DFT results

| Formula | Space group | Case | Functional | Remark | Result |
|---|---|---|---|---|---|
| CrSb2S6 | C2/m | - | r2SCAN+rVV10 | - | strain ε of the layer when freed from the bulk 0.0 %; center-to-center distance between adjacent layers in the bulk 5.85 Å; shortest interatomic distance between layers 3.52 Å |
| M-YTaO4 | C2/c | Cl on O's site, site 8f at 0.16 0.29 0.66, in the growth that favours it most | r2SCAN with HSE06 band edges | further charges may be stable | formation energy at the VBM for charge state +1 -1.66 eV; formation energy at the VBM for charge state 0 2.60 eV; formation energy at the VBM for charge state -1 7.38 eV |
| K3Ag3As2 | R-3m | silver-on-potassium antisite defect, Wyckoff position 6c at (0, 0, 0.41), growth conditions giving the defect its lowest formation energy | r2SCAN+rVV10 with HSE06 band edges | - | formation energy (E_F = E_g/2) 0.95 eV |
| Ba2Mg12Sn7 | P-3 | (0001) surface, ending in BaMg6Sn3 over Sn, from the bulk band edges | hybrid DFT (HSE06) | - | ionization potential 3.51 eV |